First-principles data

We ran r²SCAN+rVV10 on bis(cyclopentadienyl)ruthenium adsorbed on NH2- and H-passivated Si(100)-(2×1) with one of each on every dimer and the NH2 groups lined up on a single side of the row (1.18 nm² supercell) and found that its adsorption-induced dipole moment per cell, positive if its positive end points away from the surface is 0.33 e Å, its ΔE_ZPE of adsorption is 0.03 eV and its harmonic adsorption entropy at 250 °C and 1 bar is -163 J/(mol K).